According to r²SCAN+rVV10, the CdTe(110)/Rb2Se(110) interface has a W_sep of 0.48 J m⁻², a shortest film–substrate distance of 2.62 angstrom and a dipole-induced potential shift at the interface of 2.00 eV. According to r²SCAN+rVV10, Ni(001) on Ta-ended TaN(10−12) (tungsten carbide structure) has a W_sep of 4.70 J m⁻², a work of adhesion Wad (at most 2γ_metal) of 4.70 J m⁻², a Young's contact angle of 52 degrees and a metal–substrate distance of 1.08 angstrom. According to r²SCAN+rVV10, the KTaO3(110)–Sb(0001) interface (remark: this method failed a lab check: a work of adhesion's change between two substrates) has a W_sep of 0.30 J m⁻², a work of adhesion Wad (at most 2γ_metal) of 0.30 J m⁻² and a Young's contact angle of 90 degrees. At the r²SCAN+rVV10 level, the Mo2N(100)–Ag(111) interface shows a W_sep of 2.27 J m⁻², a work of adhesion Wad (at most 2γ_metal) of 2.27 J m⁻², a Young's contact angle of 33 degrees and a metal–substrate distance of 2.46 angstrom. At the r²SCAN+rVV10 level, Mg(0001) on MoB(112) (α-MoB structure) shows a W_sep of 2.41 J m⁻², a work of adhesion Wad (at most 2γ_metal) of 1.33 J m⁻², a Young's contact angle of 0 degrees and a metal–substrate distance of 1.91 angstrom. At the r²SCAN+rVV10 level, the cubic GaN(110)/trigonal Si3N4(10-10) interface shows a W_sep of 2.77 J m⁻², a shortest film–substrate distance of 1.71 angstrom and a dipole-induced potential shift at the interface of 0.44 eV. At the r²SCAN+rVV10 level, the rock-salt NbN(100)/Zn2SnO4(001) [spinel (100)] interface (remark: this method failed a lab check: work of separation) shows a W_sep of 2.53 J m⁻². At the r²SCAN+rVV10 level, the CrSb(0001)/Bi4Se3(0001) interface shows a W_sep of 1.41 J m⁻², a shortest film–substrate distance of 2.63 angstrom and a V_CPD of -1.72 eV. At the r²SCAN+rVV10 level, the Ni3Sn4(001)/Ni3P(100) interface shows a W_sep of 2.75 J m⁻², a shortest film–substrate distance of 2.24 angstrom and a V_CPD of -0.32 eV. According to r²SCAN+rVV10, the Ga(001)/Cu2MgSiS4(110) interface (remark: this method failed a lab check: work of separation) has a W_sep of 0.48 J m⁻². At the r²SCAN+rVV10 level, the Sr(10-11)/PtSn(10-10) interface shows a W_sep of 1.98 J m⁻², a shortest film–substrate distance of 2.96 angstrom and a V_CPD of -1.94 eV. According to r²SCAN+rVV10, the Cr2AlC(10-10)/AlGaAs2(100) [zincblende (110)] interface (remark: this method failed a lab check: work of separation) has a W_sep of 1.05 J m⁻².